First-principles data

We ran r2SCAN+rVV10 on CsSr$_2$Cl$_5$ (I$\bar{4}$m2, No. 119) and found that its centre of the filled Cs p states is -5.88 eV and its height of the Cl p band's lower edge above the Cs p band's upper edge is 3.24 eV. When CsY$_2$F$_7$ (Cmmm, No. 65) is calculated with r²SCAN, the centre of the filled Cs p states is -4.04 eV.